Calculated properties

r2SCAN run on Ta-site Si in amorphous Ir45Ta55, averaged over the different sites (remark: this method missed its lab check; a learned potential made the glass; only 2 sites gave a value; sites were chosen for an easy hop of the host's atom) finished: activation energy of the vacancy hop relative to Ta's own (barrier difference less binding) = 0.77 eV
r2SCAN run on Ta-site Ga in amorphous Ni50Ta50, averaged over the different sites (remark: this method missed its lab check; a learned potential made the glass; only 2 sites gave a value; sites were chosen for an easy hop of the host's atom) finished: activation energy of the vacancy hop relative to Ta's own (barrier difference less binding) = 0.15 eV